DFT results

When ordered PbZr0.5Ti0.5O3 in P4mm is calculated with rSCAN (remark: doubtful: it includes the strain energy of another functional's geometry), the total-energy difference E − E_I4mm is -8.91 meV per atom.